Computed values

Compound  Symmetry  System  Method  Remark  Result  lab value
Cu2SiS3  Imm2  -  r2SCAN  -  density 3.99 g/cm³; energy above competing phases 17 meV/atom; cohesive energy 4.09 eV/atom  Cu2SiS3 (wurtzite, P63mc): density = 3.81 g/cm³ (high-temperature modification)
Ti3O5  Cmcm  -  r2SCAN  -  density 4.02 g/cm³; energy above competing phases 5 meV/atom; states at Fermi level 0.33 per eV per atom  Ti3O5 (β): density = 4.29 g/cm³
CaGaSiN3  Cc  -  r2SCAN  -  shear modulus 91 GPa; Young's modulus 232 GPa  -
CaCo2Si2  I4/mmm  face: (0 0 1)  a learned potential, on slabs that it relaxed and DFT didn't  -  mean surface energy of the equilibrium shape, from slabs that a learned potential relaxed and DFT didn't 1.83 J/m²; share of the equilibrium shape on its main form of face, from slabs that a learned potential relaxed and DFT didn't 40 %; flatness of the equilibrium shape, from slabs that a learned potential relaxed and DFT didn't 1.33; elongation of the equilibrium shape, from slabs that a learned potential relaxed and DFT didn't 1; sphericity of the equilibrium shape, from slabs that a learned potential relaxed and DFT didn't 0.95; share of the equilibrium shape on {001}, from slabs that a learned potential relaxed and DFT didn't 7 %  -
lithium barium strontium hydride (Li14Ba8Sr9H48)  Fm-3m  -  r2SCAN  -  computed least direct gap 2.16 eV  -
MgTcSi62  R3m  -  r²SCANh  the magnetic order is undecided  largest atomic moment 2.34 μB; magnetisation 0.03 T  -
N7Si4Ta  F-43m  -  HSE06  -  volume 11.3 Å³ per atom  -
Ba2AgGaO4  P4/mmm  -  r2SCAN  -  formation energy -2.14 eV per atom  -